Computed values

TASK gives the B-on-C substitutional center near the interface of SiO$_{2}$ with the polar basal planes of 4H-SiC (6.4 Å into the 4H-SiC from its (0001) silicon-face interface with SiO$_{2}$ (interface 1)) (remark: one site in one model; the same calculation in HSE06 missed its lab check) a transition level above valence band of 4H-SiC (0/-1) of 0.42 eV.